Crystal; Symmetry; System; Functional; Remark; v_t (polycrystal) [km/s]; Debye temperature from elastic wave velocities [K]
Mn5Rh; Cmmm; -; r²SCAN; -; 2.954; 402.1
CuPdAu7; P-31c; -; PET-OMAD-S (machine-learned potential); -; 1.222; 163.6
BeCu2PbTe4; P1; -; SevenNet-0 (machine-learned potential); -; 1.181; 129.8
AsMg2P3Sn2; C2; -; r²SCAN; -; 2.777; 313.0
CoFe7; I4/mmm; -; r²SCAN; -; 3.040; 447.9
Cd2SeTe3Zn2; Amm2; -; Stillinger-Weber (force field); -; 2.000; 215.5
Fe4Pt3; R3; -; r²SCAN; -; 1.549; 218.6
CrGaF6; P-3; -; MACE-MPA-0 (machine-learned potential); -; 3.503; 485.3
HgSeTeZn; P1; P1 chemical order, 58% hetero-pairs; Stillinger-Weber (force field); -; 1.756; 193.1
CFe6Ge2; P-62m; -; r²SCAN; -; 3.056; 456.7
Be3MgS3Se; Pmm2; -; GGA-PBEsol; -; 3.819; 495.5
GeHf2O8Sn; Pmmn; -; SevenNet-0 (machine-learned potential); -; 3.386; 491.6
Al5PAs3Sb; Imm2; -; GGA-PBEsol; -; 3.228; 373.5
In4MnPd5; P4/mmm; -; GGA-PBEsol; not the ground state; 1.835; 242.2
AgNi2Pt2Ru3; P1; -; PET-OMat-S (machine-learned potential); -; 2.598; 359.4
Al4Cu2NiRh; Immm; -; SevenNet-l3i5 (machine-learned potential); -; 2.040; 292.5
GeLa4PTe2; Imma; Imma chemical order, 62% hetero-pairs; MACE-MPA-0 (machine-learned potential); -; 2.364; 247.2
Cr2AlN; P63/mmc; -; GGA-PBEsol; -; 4.143; 623.2
CdPb2SnTe4; P-1; -; PET-OMat-S (machine-learned potential); -; 1.538; 159.4
GaKS4Si; C2; -; SevenNet-l3i5 (machine-learned potential); -; 1.869; 208.9
FeIr3Mn4; I4/mmm; -; GGA-PBEsol; -; 2.684; 382.6
AsS2; Pa-3; -; rev-vdW-DF2; -; 1.892; 237.1
Cl4Na2Sn; Cmmm; -; GGA-PBEsol; -; 1.776; 197.4
MgZrNi2; P42/mmc; -; PET-OMat-S (machine-learned potential); -; 2.447; 327.2
Al2C2Ta; C2/m; ordered C2/m structure; PET-OMAD-S (machine-learned potential); -; 3.188; 467.2
CrPtPd6; P4/mmm; -; r²SCAN; -; 2.139; 291.5
AgAuCo4Y6; I4/mmm; -; GGA-PBEsol; -; 2.212; 274.2
Sr2BiI; Imma; -; SevenNet-0 (machine-learned potential); -; 1.460; 143.4
Al2Fe9Zn; P-3m1; -; GGA-PBEsol; -; 2.709; 401.1
BaGeNa2SSe3; Cmc2_1; -; PET-OMAD-S (machine-learned potential); -; 1.853; 206.9
Ag2MgSeSnTe3; Amm2; Cm chemical order, 42% hetero-pairs; PET-OMat-S (machine-learned potential); -; 1.508; 157.8
CuNi5; P-6m2; -; GGA-PBEsol; -; 3.016; 459.0